DFT results

monoclinic HfO2, Lu–Nb defect pair (Lu_Hf–Nb_Hf), charge -1, spin 1/2, about C1 symmetry, nucleus: Hf with 7 O at 2.01 to 2.27 Å, 3.4 Å from the atom with the most spin by DD-PBE0 on HSE06 geometries (remark: hardly checked against measurements for such a metal; the isotropic part lacks core polarization) -> isotropic ¹⁷⁷Hf hyperfine coupling a 6.11 MHz, axial ¹⁷⁷Hf hyperfine coupling b (A∥ = a + 2b) 0.53 MHz